Simulation summary

According to r2SCAN+rVV10, polar orthorhombic (Pca21) Hf0.5Zr0.5O2 with Ba on 3.12% of the cation sites and compensating vacancies on 1.56% of the O sites (Zr16Hf15BaO63 SQS supercell, one configuration, matched to the polar phase's (111) plane at +1% biaxial strain, own lowest-energy orientation) has an effective coordination number of O of 3.3 and a mean bond length of O of 2.141 Å.

At the rev-vdW-DF2 level, the band of the symmetric C-H stretch of CH3 bonded to Si (2 modes per cell) at the reacting site after the step O-H* + SiMe3(OMe) → O-SiMe2(OMe)* + CH4 on α-cristobalite SiO2(101) with 4.9 single silanols per nm² (1.6 nm² cell) (remark: such values missed their lab check in r2SCAN+rVV10; the product may have lower forms) shows a harmonic wavenumber (intensity-weighted mean) of 2940 cm-1.